Crystal & Space group & Method & Result \\
\hline
Ru$_2$LuCaB$_4$ & P2$_1$/m & DFT-r2SCAN & enthalpy of formation -0.52 eV per atom \\
Fe$_2$Sr$_3$O$_4$Cl$_2$ & I4/mmm & r2SCAN+U & volume increase of the F-filled structure relative to the unfilled host 3.6 %; mean binding energy of fluorine atoms occupying interstitial voids 3.98 eV per atom; energy above the convex hull of competing phases when fully loaded with fluorine 96 meV/atom; average binding energy of inserted F 3.98 eV; unsigned volume change on fluorine uptake, per atom taken up 6.7 Å³ \\
Zn$_2$Pt$_4$Ca & I4/mmm & DFT-r2SCAN & atomic volume 16.6 Å3/atom \\
Tc$_2$MnPbO$_6$ & P4$_2$mc & r2SCAN+U & density 7.82 g/cc \\